Calculations on N<sub>O</sub>–Zr<sub>Hf</sub> in monoclinic HfO<sub>2</sub> (charge 0, spin 1/2, on the O site with 3 Hf at a mean 2.08 Å, about C1 symmetry, nucleus: Hf with 6 O at 2.04 to 2.23 Å and 1 N at 2.10 Å, 2.1 Å from the atom with the most spin) with DD-PBE0 on HSE06 geometries (remark: this charge is never the stable one; the isotropic part lacks core polarization) yield an isotropic component of the ¹⁷⁷Hf hyperfine tensor of -23.6 MHz and an axial part (A∥ − A<sub>iso</sub>)/2 of the ¹⁷⁷Hf hyperfine tensor of -0.85 MHz.